{"compound": "A-type La₂O₃", "system": "Bi incorporated on the La sublattice, charge +1, spin 1/2, about C3v symmetry, nucleus: La with 7 O at 2.37 to 2.77 Å, 4.67 Å from the atom with the most spin, mean of 3 alike", "method": "DD-PBE0 on HSE06 geometries", "remark": "this charge is never the stable one; the isotropic part lacks core polarization", "¹³⁹La isotropic hyperfine coupling constant [MHz]": 11.3, "¹³⁹La dipolar hyperfine term A_dip (A∥ = A_iso + 2A_dip) [MHz]": 0.47}